compound; space group; system; functional; result
Re5Mo3Zr4; P-6m2; spin-orbit: if heavy; the Boltzmann equation for a metal (r2SCAN, scaled by Ziman's formula, with PBEsol's spin-orbit correction); electrical resistivity due to phonon scattering at 77 K in the Ziman approximation, using r2SCAN with any correction for spin-orbit interaction 12.64 micro-ohm cm
VRuO4; I41md; double counting: following, bands: r2scan, kelvin: 600; r2SCAN+DMFT at 600 K; "resistivity change with the assumed scattering rate scaled by 0.1 31 %; paramagnetic DMFT electronic thermal conductivity at 600 K 2.3 W/mK"
SnPtLu; F-43m; -; LDA; "G-modulus 41 GPa; Young's modulus E 110 GPa"
Al6Rb2Ge2Sb3As; Pm; -; HSE06; "computed direct band gap 0.52 eV; computed band-gap energy (incl. SOC) 0.28 eV; mass density 3.79 g/cm³; formation energy with respect to competing phases 42 meV atom⁻¹"